With B3LYP-D4/C-PCM, we obtain for the third transition state in the aqueous cleavage of the Si-N bond of Si(NH2)3-NH2 (a cluster model of silicon nitride) by HO2⁻ (keeping its O-O bond) (3 further explicit waters, etchant at 1 mol/L, associative path; at this point: Si-N breaks) a Si-N distance (bond to the leaving group) of 2.596 Å and a magnitude of the imaginary frequency of 109 cm-1.

With B3LYP-D4/C-PCM, we obtain for the third intermediate in the aqueous cleavage of the Si-N bond of Si(NHSiH3)2F-NHSiH3 (a cluster model of silicon nitride) by water (helped by NH4⁺) (3 further explicit waters, etchant at 1 mol/L, associative path; at this point: adduct) a Si-N distance (bond to the leaving group) of 1.714 Å, a Si-O distance (new bond) of 1.863 Å and an angle between the new bond and the bond to the leaving group of 90 degrees.

Calculations on the second transition state in the aqueous cleavage of the Si-N bond of Si(OPO(OH)2)(OH)2-NHSiH3 (a cluster model of nitride in phosphoric acid) by water (helped by H3PO4) (3 further explicit waters, etchant at 1 mol/L, associative path; at this point: H transfer) with B3LYP-D4/C-PCM yield a Si-N distance (bond to the leaving group) of 1.983 Å and a magnitude of the imaginary frequency of 524 cm-1.

With B3LYP-D4/C-PCM, we obtain for the first transition state in the aqueous cleavage of the Si-N bond of Si(OH)3-NHSi(OH)3 (a cluster model of silicon nitride) by H3PO4 (3 further explicit waters, etchant at 1 mol/L, associative path; at this point: Si-O forms) a Si-N distance (bond to the leaving group) of 1.888 Å, a magnitude of the imaginary frequency of 124 cm-1, a Si-O distance (forming bond) of 2.381 Å and an angle between the forming bond and the bond to the leaving group of 176 degrees.

With B3LYP-D4/C-PCM, we obtain for TS1 of Si-N scission by HCl(aq) (silicon nitride modeled as the cluster Si(OH)₃-NH₂) (3 further explicit waters, etchant at 1 mol/L, its parts already together, associative path; at this point: Si-Cl forms) a Si-N distance (bond to the leaving group) of 1.880 Å, a magnitude of the imaginary frequency of 93 cm-1, a Si-Cl distance (forming bond) of 2.609 Å and an angle between the forming bond and the bond to the leaving group of 173 degrees.

Calculations on the first transition state in the aqueous cleavage of the Si-N bond of Si(NH2)3-N(SiH3)2 (a cluster model of silicon nitride) by OH⁻ (3 further explicit waters, etchant at 1 mol/L, associative path; at this point: Si-O forms) with B3LYP-D4/C-PCM yield a Si-N distance (bond to the leaving group) of 1.789 Å, a magnitude of the imaginary frequency of 141 cm-1, a Si-O distance (forming bond) of 2.533 Å and an angle between the forming bond and the bond to the leaving group of 177 degrees.

Calculations on the first transition state in the aqueous cleavage of the Si-N bond of Si(OPO(OH)2)(OH)2-NHSiH3 (a cluster model of nitride in phosphoric acid) by HF (3 further explicit waters, etchant at 1 mol/L, associative path; at this point: Si-F forms) with B3LYP-D4/C-PCM yield a Si-N distance (bond to the leaving group) of 1.834 Å, a magnitude of the imaginary frequency of 151 cm-1, a Si-F distance (forming bond) of 2.414 Å and an angle between the forming bond and the bond to the leaving group of 173 degrees.

With B3LYP-D4/C-PCM, we obtain for the third intermediate in the aqueous cleavage of the Si-N bond of Si(OH)3-NH2 (a cluster model of silicon nitride) by OH⁻ (3 further explicit waters, etchant at 1 mol/L, associative path; at this point: adduct) a Si-N distance (bond to the leaving group) of 2.069 Å.